First-principles data

crystal & space group & case & method & remark & formation energy [eV per atom] \\
\hline
tetragonal Fe2Pd & I4/mmm, No. 139 & - & revTPSS & doubtful: it includes the strain energy of another functional's geometry & 0.04 \\
PtO2 & - & nanosheet & SevenNet-0+D3(BJ) (machine-learned potential) & - & -0.39 \\
monoclinic Sn4TeSeS6 & C2, No. 5 & 1 + 1 superlattice & DFT-r2SCAN & - & -0.38 \\
monoclinic Al2In2As3Sb & C2, No. 5 & - & PET-MAD-S 1.6 (machine-learned potential) & - & -0.42 \\
TiNbSiGe & Pmm2 & - & DFT-r2SCAN & doubtful: it includes the strain energy of another functional's geometry & -0.38 \\
monoclinic Ni2Co2RuFe & Pc, No. 7 & 2 + 2 superlattice & MACE-MPA-0 (machine-learned potential) & - & 0.09 \\
MoSeTe & - & nanosheet & MACE-MPA-0+D3(BJ) (machine-learned potential) & - & -0.35 \\
trigonal WNbS2Te2 & P3m1, No. 156 & - & DFT (LDA) & - & -0.67 \\